Calculated properties

β-gallia [C2/m], vanadium replacing gallium, charge 0, spin 1, on the Ga site with 6 O at a mean 2.00 Å, about Cs symmetry, nucleus: Ga with 4 O at 1.83 to 1.86 Å, 3.43 Å from the atom with the most spin, mean of 2 alike by r2SCAN on HSE06 geometries (remark: the isotropic part lacks core polarization; in a test radical the isotropic part was over 25% off the all-electron value) → A_iso(⁶⁹Ga) 8.26 MHz, Ga-69 dipolar hyperfine constant A_dip (A∥ = A_iso + 2A_dip) 0.61 MHz
wurtzite GaN [P63mc], Ca on Ga's site next to Mn on Ga's site, charge -1, spin 2, about Cs symmetry, nucleus: Ga with 4 N at 1.94 to 1.95 Å, 3.14 Å from the atom with the most spin, mean of 2 alike by r2SCAN on HSE06 geometries (remark: the isotropic part lacks core polarization; in a test radical the isotropic part was over 25% off the all-electron value) → A_iso(⁶⁹Ga) 16.3 MHz, Ga-69 dipolar hyperfine constant A_dip (A∥ = A_iso + 2A_dip) 0.87 MHz
zinc-blende GaP [F-43m], vacancy of P next to interstitial H, charge +1, spin 1/2, about Cs symmetry, nucleus: Ga with 1 H at 1.60 Å and 3 P at 2.35 to 2.36 Å, 3.91 Å from the atom with the most spin by PBEsol on HSE06 geometries (remark: this charge is never the stable one; the isotropic part lacks core polarization) → A_iso(⁶⁹Ga) 450 MHz, Ga-69 dipolar hyperfine constant A_dip (A∥ = A_iso + 2A_dip) 16.1 MHz
zinc-blende GaAs [F-43m], Ga on As's site next to S on As's site, charge 0, spin 1/2, about C1 symmetry, nucleus: Ga with 1 Ga at 2.37 Å and 3 As at 2.46 to 2.47 Å, 2.37 Å from the atom with the most spin by PBEsol on HSE06 geometries (remark: sensitive to the k-mesh; rough, as it's sensitive to the k-mesh; the isotropic part lacks core polarization) → A_iso(⁶⁹Ga) -41.6 MHz, Ga-69 dipolar hyperfine constant A_dip (A∥ = A_iso + 2A_dip) 0.02 MHz